DFT results

## HfSn2Te6 (space group P-3m1), +1% biaxial strain in the (0001) plane
rVV10 results
density of states N(E) averaged over approximately E<sub>F</sub> ± 0.2 eV: 0.533 states/eV per atom
strain energy per atom: 1.107 meV/atom
direction-averaged in-plane stress σ<sub>ip</sub> (positive for tension): 0.423 GPa

## tetragonal perovskite SRO (space group No. 140)
r²SCAN results
density of states N(E) averaged over approximately E<sub>F</sub> ± 0.2 eV: 0.253 states/eV per atom
spin polarization ratio near the Fermi energy: -91.29 %
maximum spin magnetic moment on a single atom: 1.247 μB
expt.: SrRuO3 (perovskite, Pnma): ordered moment = 1.4 μB (for Ru, neutron diffraction)

## Sr<sub>2</sub>AgMg (space group No. 38), on the lattice of Sr2AgZn
HSE results
density of states N(E) averaged over approximately E<sub>F</sub> ± 0.2 eV: 0.634 states/eV per atom
average v<sub>F</sub>: 4.760 10⁵ m/s

## SrHfSb (space group No. 139)
revTPSS results
density of states N(E) averaged over approximately E<sub>F</sub> ± 0.2 eV: 0.885 states/eV per atom

## LaMn<sub>2</sub>Ga<sub>2</sub> (space group No. 139)
revTPSS results
remark: not the ground state
density of states N(E) averaged over approximately E<sub>F</sub> ± 0.2 eV: 0.854 states/eV per atom
spin polarization ratio near the Fermi energy: -9.82 %
maximum spin magnetic moment on a single atom: 3.681 μB

## LaRu<sub>2</sub>RhB<sub>2</sub> (space group No. 65), on the lattice of YRu2RhB2
revTPSS results
density of states N(E) averaged over approximately E<sub>F</sub> ± 0.2 eV: 0.472 states/eV per atom

## Nb<sub>2</sub>Pt (space group No. 140)
HSE results
density of states N(E) averaged over approximately E<sub>F</sub> ± 0.2 eV: 0.643 states/eV per atom
Voigt–Reuss–Hill shear modulus: 105.0 GPa
VRH Young's modulus: 273.9 GPa
elastic constant C<sub>11</sub>: 366.5 GPa
elastic constant C<sub>12</sub>: 187.9 GPa
elastic constant C<sub>13</sub>: 130.9 GPa

## NiCu<sub>2</sub>Sn<sub>2</sub> (space group No. 187), on the lattice of PdCu2Sn2
GGA-PBEsol results
density of states N(E) averaged over approximately E<sub>F</sub> ± 0.2 eV: 0.333 states/eV per atom

## IrAgIn2 (space group Pmmm), on the lattice of IrRhIn2
BLYP results
density of states N(E) averaged over approximately E<sub>F</sub> ± 0.2 eV: 0.339 states/eV per atom
average v<sub>F</sub>: 7.059 10⁵ m/s

## body-centered tetragonal indium
GGA-PBEsol results
density of states N(E) averaged over approximately E<sub>F</sub> ± 0.2 eV: 0.411 states/eV per atom
average v<sub>F</sub>: 16.06 10⁵ m/s
Voigt–Reuss–Hill shear modulus: 7.78 GPa
VRH Young's modulus: 22.08 GPa
elastic constant C<sub>11</sub>: 67.46 GPa
elastic constant C<sub>12</sub>: 28.48 GPa
expt.: shear modulus = 3.8 GPa (tetragonal), Young's modulus = 11 GPa (293 K), C11 = 44.5 GPa (single crystal, 293 K), C12 = 39.5 GPa (single crystal, 293 K)

## Si5C3Ge2 (space group I-4m2), -0.8% biaxial strain in the (001) plane
AM05 results
density of states N(E) averaged over approximately E<sub>F</sub> ± 0.2 eV: 0.176 states/eV per atom

## Ti<sub>4</sub>InC<sub>2</sub>As (space group No. 187)
r²SCAN-L results
density of states N(E) averaged over approximately E<sub>F</sub> ± 0.2 eV: 0.530 states/eV per atom

## TiNbN (space group P4/nmm)
GGA-PBEsol results
density of states N(E) averaged over approximately E<sub>F</sub> ± 0.2 eV: 0.522 states/eV per atom
Voigt–Reuss–Hill shear modulus: 84.97 GPa
VRH Young's modulus: 227.4 GPa
elastic constant C<sub>11</sub>: 357.5 GPa
elastic constant C<sub>12</sub>: 202.2 GPa
elastic constant C<sub>13</sub>: 153.1 GPa

## niobium(III) oxide (Nb<sub>2</sub>O<sub>3</sub>) (space group No. 15)
GGA-PBEsol results
density of states N(E) averaged over approximately E<sub>F</sub> ± 0.2 eV: 0.284 states/eV per atom

## BaAuP (space group No. 194)
r²SCAN results
density of states N(E) averaged over approximately E<sub>F</sub> ± 0.2 eV: 0.077 states/eV per atom

## RuNiAgAl<sub>2</sub> (space group No. 107), +0.75% biaxial strain in the (001) plane
v2-sregTM results
density of states N(E) averaged over approximately E<sub>F</sub> ± 0.2 eV: 0.396 states/eV per atom

## MoCu<sub>2</sub>Al (space group No. 194)
HISS results
density of states N(E) averaged over approximately E<sub>F</sub> ± 0.2 eV: 0.346 states/eV per atom
spin polarization ratio near the Fermi energy: 27.37 %
maximum spin magnetic moment on a single atom: 1.877 μB

## NbTiB<sub>4</sub> (space group No. 191)
DFT-LDA results
density of states N(E) averaged over approximately E<sub>F</sub> ± 0.2 eV: 0.233 states/eV per atom

## titanium monoselenide (TiSe) (space group No. 194), -1% uniaxial strain along [0001]
GGA-PBEsol results
density of states N(E) averaged over approximately E<sub>F</sub> ± 0.2 eV: 0.588 states/eV per atom
average v<sub>F</sub>: 2.464 10⁵ m/s
strain energy per atom: 1.225 meV/atom
stress along the uniaxial loading direction (positive for tension): -2.012 GPa

## IrRhZnGa (space group No. 216), +3% biaxial strain in the (110) plane
r²SCAN results
density of states N(E) averaged over approximately E<sub>F</sub> ± 0.2 eV: 0.251 states/eV per atom
average v<sub>F</sub>: 8.988 10⁵ m/s
strain energy per atom: 26.31 meV/atom
direction-averaged in-plane stress σ<sub>ip</sub> (positive for tension): 9.677 GPa

## Sc3Zn2Ga (space group P-3m1), -1.6% biaxial strain in the (0001) plane
r²SCAN+rVV10 results
density of states N(E) averaged over approximately E<sub>F</sub> ± 0.2 eV: 0.665 states/eV per atom

## NbAgCo<sub>4</sub> (space group No. 216), on the lattice of NbAgCu4
optPBE-vdW results
density of states N(E) averaged over approximately E<sub>F</sub> ± 0.2 eV: 1.519 states/eV per atom
spin polarization ratio near the Fermi energy: -64.02 %
maximum spin magnetic moment on a single atom: 1.274 μB

## AgCu<sub>2</sub>Ga (space group No. 187), on the lattice of AgCu2Al
LDA (VWN) results
density of states N(E) averaged over approximately E<sub>F</sub> ± 0.2 eV: 0.224 states/eV per atom
average v<sub>F</sub>: 9.910 10⁵ m/s

## RuTaCN (space group No. 38)
AM05+SOC results
density of states N(E) averaged over approximately E<sub>F</sub> ± 0.2 eV: 0.490 states/eV per atom

## LaRhAs (space group No. 194)
GGA-PBEsol results
density of states N(E) averaged over approximately E<sub>F</sub> ± 0.2 eV: 0.981 states/eV per atom

## Al<sub>4</sub>AsSe<sub>3</sub> (space group No. 139), on the lattice of Al4AsS3
DFT-LDA results
density of states N(E) averaged over approximately E<sub>F</sub> ± 0.2 eV: 0.285 states/eV per atom

## Co<sub>2</sub>Fe<sub>3</sub> (space group No. 12)
r²SCAN results
density of states N(E) averaged over approximately E<sub>F</sub> ± 0.2 eV: 0.440 states/eV per atom
spin polarization ratio near the Fermi energy: -38.23 %
maximum spin magnetic moment on a single atom: 2.854 μB

## Sc<sub>3</sub>N (space group No. 167)
GGA-PBEsol results
density of states N(E) averaged over approximately E<sub>F</sub> ± 0.2 eV: 1.319 states/eV per atom

## BaTiMnAs<sub>2</sub>O (space group No. 47)
HSE results
density of states N(E) averaged over approximately E<sub>F</sub> ± 0.2 eV: 0.157 states/eV per atom
spin polarization ratio near the Fermi energy: 9.21 %
maximum spin magnetic moment on a single atom: 4.066 μB

## NbRu<sub>7</sub> (space group No. 42)
TM results
density of states N(E) averaged over approximately E<sub>F</sub> ± 0.2 eV: 0.881 states/eV per atom

## WN (space group Pm-3m), -2% biaxial strain in the (001) plane
r²SCAN results
density of states N(E) averaged over approximately E<sub>F</sub> ± 0.2 eV: 0.253 states/eV per atom
Drude ħω_p (rms average over x, y and z): 5.697 eV
ab-plane unscreened plasma frequency: 5.707 eV
bare c-axis plasma frequency ω<sub>p</sub>,c: 5.676 eV
product of resistivity and electron mean free path, averaged over directions: 11.38 10⁻¹⁶ Ω m²
resistivity–mean free path product in the basal plane: 11.26 10⁻¹⁶ Ω m²

## PtAl<sub>3</sub> (space group No. 164), on the lattice of CuAl3
HSE results
density of states N(E) averaged over approximately E<sub>F</sub> ± 0.2 eV: 0.382 states/eV per atom
average v<sub>F</sub>: 7.625 10⁵ m/s